Computed values

Compound  Space group  System  Functional  Remark  Result
gas-phase dissociative electron attachment e⁻ + PO(OMe) → PO + OCH3⁻  -  -  B2GP-PLYP-D3(BJ)//ωB97X-D3(BJ)  not checked against measurements  thermochemical threshold E<sub>th</sub>(0 K) 2.77 eV
β-Ga<sub>2</sub>O<sub>3</sub> (space group C2/m) doped with 1.6×10²¹ cm⁻³ Ti (4.17% substitution on the Ga sublattice)  -  periodic array of neutral dopants, site beside 6 O, at the undoped r2SCAN lattice, site symmetry m, no spin-orbit coupling  r2SCAN  not checked against measurements; one dopant per cell can't show mixed charge states; dopant states pin the Fermi level, so the carrier count is an estimate  free electrons per dopant 0.06
a-HfO<sub>2</sub> with a surface OH coverage of 6.7 per nm²  -  tetrakis(dimethylamido)hafnium adsorbed on a full inhibitor layer of (dimethylamino)trimethylsilane (bound by SiMe3(NMe2) + H* → SiC3H9* + C2H7N; 2.5 per nm²), less one molecule per cell,, 1.19 nm² cell  transition-state theory on r²SCAN+rVV10  not checked against measurements; one patch of a glass that a learned potential made; with estimated vibrations  Arrhenius activation energy of molecular desorption at 250 °C 0.92 eV; log10 of the frequency factor for molecular desorption in s⁻¹ at 250 °C 19.1; common logarithm of k<sub>des</sub> in s⁻¹ for the molecularly adsorbed species leaving intact at 150 °C 8.1; common logarithm of k<sub>des</sub> in s⁻¹ for the molecularly adsorbed species leaving intact at 250 °C 10.2; common logarithm of k<sub>des</sub> in s⁻¹ for the molecularly adsorbed species leaving intact at 350 °C 11.6
gas-phase electron-impact dissociative ionization ClCN + e⁻ → N⁺ + CCl + 2e⁻  -  parent molecule: cyanogen chloride  CCSD(T)//ωB97X-D3(BJ)  -  thermochemical threshold E<sub>th</sub>(0 K) 22.28 eV
beta-Mn-type Mo<sub>3</sub>Al<sub>2</sub>C  -  r2SCAN structure  r²SCAN + Boltzmann transport with a constant mean free path  this method missed its lab check  295 K ordinary Hall coeff. (low field, − for electrons, + for holes) 8.86 ×10⁻¹⁰ m³/C
H/Si(110) surface, H-covered everywhere but the reaction site  -  reaction SiH2Cl* + H* → SiH2* + HCl(g) (elimination from an adsorbed fragment; the group's Cl leaves with the other site's H) at two bonded surface atoms (Ge-SiH2Cl and Ge-H), 1.25 nm² cell  r²SCAN+rVV10  the path's product lies well above the lowest  zero-point vibrational contribution to the energy of reaction to the separated products -0.08 eV
amorphous SiO2 with 4.1 OH per nm²  -  reaction [C2H2N3]* + Ru(EtCp)2 → EtCp* + [C2H2N3]Ru(EtCp) (Ru(EtCp)2 = bis(ethylcyclopentadienyl)ruthenium) at a full inhibitor layer of 1,2,4-triazole (bound by triazole + OH* → C2H2N3* + H2O; 3.4 per nm²), 1.45 nm² cell  rev-vdW-DF2//r²SCAN+rVV10  not checked against measurements; a higher saddle may lie on the way; from a constrained structure, not a true saddle; one patch of a glass that a learned potential made; the slab has a lower form  transition-state energy relative to the separated reactants 2.35 eV; activation energy from the adsorbed state 3.06 eV
B<sub>2</sub>H<sub>6</sub> on the bare AlN(10-10) surface  -  coverage 1.08 per nm², intact  RPBE-D3//r²SCAN+rVV10  not checked against measurements; at best metastable, as a reacted form is lower in r2SCAN+rVV10  adsorption energy (negative if bound) -0.79 eV
Ar + Ca system (two neutral atoms in free space)  -  lowest electronic state found, classical scattering by the repulsive part of the potential, by centre-of-mass energy  scalar-relativistic r²SCAN  not checked against measurements  momentum-transfer cross section at 100 eV 3.72 Å²; momentum-transfer cross section at 300 eV 2.05 Å²; momentum-transfer cross section at 1000 eV 0.931 Å²; momentum-transfer cross section at 3000 eV 0.404 Å²
NH3 adsorbed on Ru(0001) precovered with 1.9 chd per nm²  -  1.59 nm² cell, chd: 1,3-cyclohexadiene  r²SCAN+rVV10//rev-vdW-DF2  the same calculation in rev-vdW-DF2 missed its lab check on clean surfaces; the clean surface's cell may differ in width  change in adsorbate binding energy from the clean surface (positive = weakened, negative = strengthened) 0.33 eV
wurtzite GaN  P63mc  Sc on Ga's site next to interstitial H, charge +1, Cs symmetry  PBEsol at r²SCAN's lattice  -  bond length r(H–N) in the defect centre 1.041 angstrom; H···N distance from the defect H atom to the nearest acceptor it points toward 2.208 angstrom
product-side complex on the gas-phase ligand-exchange pathway from ReF<sub>6</sub> + Al(CH<sub>3</sub>)<sub>3</sub> to Re(CH<sub>3</sub>)F<sub>5</sub> + Al(CH<sub>3</sub>)<sub>2</sub>F  -  doublet  ωB97X-D3(BJ)  -  entropy difference ΔS vs. free reactants (298 K, 1 bar) -184.9 J/(mol K); fluorine–aluminum interatomic distance for the additional bond joining the reactants 1.85 angstrom; Mayer bond order of the extra fluorine–aluminum bond connecting the two reactant fragments 0.54; Hirshfeld partial charge summed over the first reactant's atoms -0.17 e; spin density summed over the first reactant's atoms 1.00